Simulation summary

Q: What does r2SCAN+SOC give for a neutral Cu antisite on the Mg site (CuMg) in MgPtCu<sub>4</sub> (space group F-43m) (24-atom cell, from the pure elements)?
A: The ΔE<sub>f</sub> is 1.4 eV.